Calculated properties

W substituting for Cu in infinite-layer SrCuO2 [P4/mmm] (1 in 8) was studied in PET-OMAD-S (machine-learned potential), where its ΔE_sub equals -2.28 eV.

An As atom occupying an In lattice site in CuAu-ordered CuInS₂ [P4̄m2, #115] (1 in 8) was studied in r2SCAN-L (remark: doubtful: it includes the strain energy of another functional's geometry), where its ΔE_sub equals 2.37 eV.

Within PBEsol, a Fe atom occupying a Cu lattice site in CeMn₄Cu₃O₁₂ [Im3̄, #204] (1 in 6) is found to have a ΔE_sub of -0.30 eV.

As substituting for N in Ga4Al2N3P3 [R3] (1 in 6) was studied in SCAN (remark: doubtful: it includes the strain energy of another functional's geometry), where its ΔE_sub equals 0.09 eV.

A B atom occupying a C lattice site in Si₄CGe₃ [P3m1, #156] (1 in 4) was studied in HSE06, where its ΔE_sub equals -1.29 eV.

Ga substituting for Zn in La2Ir4ZnGe3 [P-4m2] (1 in 4) was studied in HSE06, where its ΔE_sub equals -0.57 eV.

Within HSE06, an In atom occupying a Zn lattice site (site 2 of 4) in Hg₃Zn₄Te₇ [P1, #1] (1 in 8) (remark: doubtful: it includes the strain energy of another functional's geometry) is found to have a ΔE_sub of 1.16 eV.

A Sn atom occupying an Au lattice site in purple plague (AuAl₂) (1 in 16) was studied in r2SCAN (remark: doubtful), where its ΔE_sub equals 1.72 eV.

Within HSE06, an Al atom occupying a Ga lattice site in ZrAuGaSn [Pmmm, #47] (1 in 8) (remark: doubtful: it includes the strain energy of another functional's geometry) is found to have a ΔE_sub of -0.09 eV.

A Pb atom occupying a Pd lattice site in TaPd₂ [Immm, #71] (1 in 18) was studied in r2SCAN+rVV10 (remark: doubtful: it includes the strain energy of another functional's geometry), where its ΔE_sub equals 1.60 eV.

A S atom occupying a Te lattice site (next to 6 Sn) in PbSnSeTe [R3̄m, #166] (1 in 8) was studied in LDA (remark: doubtful: it includes the strain energy of another functional's geometry), where its ΔE_sub equals -0.13 eV.

Within PBEsol, a Ga atom occupying a Si lattice site (4-fold site) in Co₃Si₇ [Im3̄m, #229] (1 in 28) (remark: doubtful) is found to have a ΔE_sub of 0.00 eV.

Ag substituting for Zn in LaZnSi [P-6m2] (1 in 8) was studied in PET-OMAD-S (machine-learned potential), where its ΔE_sub equals 0.13 eV.

A Bi atom occupying a Se lattice site (4-fold site) in CuBSe₂ [C2/m, #12] (1 in 16) was studied in r2SCAN, where its ΔE_sub equals 1.98 eV.

Within r2SCAN, Mn substituting for Sc in ScAlO3 perovskite [Pnma] (1 in 8) is found to have a ΔE_sub of 5.26 eV.

Within SOGGA, a P atom occupying a S lattice site (6-fold site) in RbKAu₂S₂ [Amm2, #38] (1 in 8) (remark: doubtful: it relaxed to a cell whose proportions differ from the given one's by over 8%) is found to have a ΔE_sub of 1.69 eV.